Calculated properties

Task: estimate the HSE06@PBE result for the (110) surface of zinc-blende AlP (space group F-43m) (5.8 Å film).
Answer: VBM depth below vacuum 6.06 eV

Task: estimate the PBE result for the Ge_In defect (4-fold site) in In2CS (space group R3m) (substitution level 1/14).
Answer: highest spin moment of any atom 0.128 μB

Q: What does PBEsol give for the (11-20) surface of ZrTiC (space group R3m) (8.0 Å film)?
A: The DOS within ~0.2 eV of EF is 0.922 states/eV per atom.

Task: estimate the HSE06 result for CrGeTe2(001) surface (space group Pnnm) (d_slab = 8.1 Å).
Answer: computed band gap Eg 0.00 eV

Task: estimate the r2SCAN+SOC result for a (001) slab of thorium dodecaboride (ThB12) (space group Fm-3m) (d_slab = 3.8 Å).
Answer: E_vac − EF 4.98 eV

Task: estimate the PBE result for SnGeO4 (space group Cmmm).
Answer: volume per atom 11.5 Å^3/atom

Task: estimate the PBE result for Ga2InP2As(010) surface (space group Imm2) (d_slab = 12.0 Å).
Answer: EA 4.38 eV

Task: estimate the PBE result for 3R-calcium disilicide(10-11) surface (d_slab = 12.9 Å).
Answer: DOS within ~0.2 eV of EF 0.413 states/eV per atom

Q: What does r²SCAN give for a (11-20) film of LiGaTe2 (about 11 Å thick (on the ordered crystal's own axes), with S for the outermost Te)?
A: The computed band gap Eg is 1.15 eV.

Q: What does PBE give for the Cu_Zn defect in CdHgZnS3 (space group P3m1) ((0001) biaxial strain ε∥ = +2% (ordered-cell indexing), 1 of 4 sublattice sites)?
A: The energy of substitution is 1.70 eV.

Task: estimate the LDA result for InGa3Sb4 (space group P-43m).
Answer: volume per atom 29.0 Å^3/atom

Task: estimate the PBE result for GeSi3(100) surface (space group Pmn21) (film thickness: 5.9 Å, termination: H).
Answer: EA 3.06 eV